Simulation summary

Ga4HgZnAg2Sm2 [C222] was studied in PET-OMat-S (machine-learned potential), where its energy of formation equals -0.41 eV/atom. MgNa2SiS4 [I-42m] was studied in MACE-MPA-0 (machine-learned potential), where its energy of formation equals -1.09 eV/atom. Within SOGGA, LaBa2AsO6 [Fm-3m] is found to have an energy of formation of -2.63 eV/atom. Within HSE06 hybrid DFT, Zr3Al [P-6m2] is found to have an energy of formation of -0.11 eV/atom. RhSc4Mg3 [P4/mmm] was studied in optB88-vdW (remark: doubtful: it includes the strain energy of another functional's geometry), where its energy of formation equals -0.28 eV/atom. Within DFT (PBEsol), Be2GeTiP4 [I-4] is found to have an energy of formation of -0.26 eV/atom. Within SevenNet-l3i5 (machine-learned potential), AlGa4P2As3 [R3m] is found to have an energy of formation of -0.42 eV/atom. Mo2TiNbSi4 [Pm] was studied in HSE06 hybrid DFT (remark: doubtful: it includes the strain energy of another functional's geometry), where its energy of formation equals -0.51 eV/atom. Within DFT (PBEsol), AgSrO2 [P4/mmm] is found to have an energy of formation of -1.55 eV/atom. Within DFT-LDA, Au2K3CsSb2 [Pm] (remark: doubtful: it includes the strain energy of another functional's geometry) is found to have an energy of formation of -0.49 eV/atom. Within optB88-vdW, CoAuS2 [R-3m] is found to have an energy of formation of -0.51 eV/atom. PtRu2 [P-6m2] was studied in vdW-DF3-opt1, where its energy of formation equals 0.04 eV/atom. Within DFT-LDA, AlKS2 [P-4m2] is found to have an energy of formation of -1.31 eV/atom. Within PET-OMAD-S (machine-learned potential), GaAlCu2Te4 [I-4] is found to have an energy of formation of -0.25 eV/atom. Au4SnSb [P4/mmm] was studied in DFT (PBEsol), where its energy of formation equals -0.04 eV/atom. Within r2SCAN meta-GGA, CrLu2O6 [I-42m] is found to have an energy of formation of -2.97 eV/atom.